First-principles data

At the scalar-relativistic r2SCAN level, an isolated neutral Li–Zn atom pair (stationary Zn atom bombarded by Li at the stated lab energy, classical treatment, repulsive wall only, lowest state found) (remark: not checked against measurements) shows a nuclear stopping cross-section Sn(E) at E = 111 eV of 30.2 eV Å², a nuclear stopping cross-section Sn(E) at E = 332 eV of 45.6 eV Å², a nuclear stopping cross-section Sn(E) at E = 1106 eV of 60.5 eV Å² and a nuclear stopping cross-section Sn(E) at E = 3318 eV of 70.0 eV Å².
According to scalar-relativistic r2SCAN, an isolated pair of neutral N and Ni atoms (lowest electronic state found, classical scattering by the repulsive part of the potential, Ni striking N at rest, by laboratory energy) (remark: not checked against measurements) has a nuclear stopping cross-section Sn(E) at E = 519 eV of 304 eV Å², a nuclear stopping cross-section Sn(E) at E = 1557 eV of 537 eV Å², a nuclear stopping cross-section Sn(E) at E = 5190 eV of 899 eV Å² and a nuclear stopping cross-section Sn(E) at E = 15571 eV of 1150 eV Å².
According to scalar-relativistic r2SCAN, an isolated neutral Ti–Rh atom pair (stationary Rh atom bombarded by Ti at the stated lab energy, classical treatment, repulsive wall only, lowest state found) (remark: not checked against measurements) has a nuclear stopping cross-section Sn(E) at E = 147 eV of 230 eV Å², a nuclear stopping cross-section Sn(E) at E = 440 eV of 450 eV Å², a nuclear stopping cross-section Sn(E) at E = 1465 eV of 856 eV Å² and a nuclear stopping cross-section Sn(E) at E = 4395 eV of 1320 eV Å².
At the scalar-relativistic r2SCAN level, an isolated neutral C–Co atom pair (stationary C atom bombarded by Co at the stated lab energy, classical treatment, repulsive wall only, lowest state found) (remark: not checked against measurements) shows a nuclear stopping cross-section Sn(E) at E = 591 eV of 289 eV Å², a nuclear stopping cross-section Sn(E) at E = 1772 eV of 523 eV Å², a nuclear stopping cross-section Sn(E) at E = 5907 eV of 826 eV Å² and a nuclear stopping cross-section Sn(E) at E = 17720 eV of 1020 eV Å².